{"compound": "GaN", "system": "Cd_Ga–B_Ga center, charge -1, C1 symmetry, local vibrational mode: the 6th highest of 7, in a phonon gap", "method": "r2SCAN meta-GGA", "fraction of the mode's kinetic energy localized on the defect's B atom": 0.28, "modal KE fraction (N neighbour, 1.69 Å from defect B)": 0.14, "modal KE fraction (N neighbour, 1.65 Å from defect B)": 0.14, "modal KE fraction (N neighbour, 1.71 Å from defect B)": 0.14, "modal KE fraction (N neighbour, 1.57 Å from defect B)": 0.09, "inclination to the c axis of the motion of the boron atom in the defect [°]": 34}
{"compound": "cubic Y₂O₃", "system": "V_Y–N_O center, charge +4, C1 symmetry, local vibrational mode: the 4th highest of 6", "method": "r2SCAN meta-GGA", "fraction of the mode's kinetic energy localized on the defect's N atom": 0.76, "modal KE fraction (O neighbour, 1.27 Å from defect N)": 0.08, "modal KE fraction (O neighbour, 1.26 Å from defect N)": 0.08, "modal KE fraction (O neighbour, 1.24 Å from defect N)": 0.07, "tilt of the defect N atom's oscillation direction away from ⟨100⟩ [°]": 12}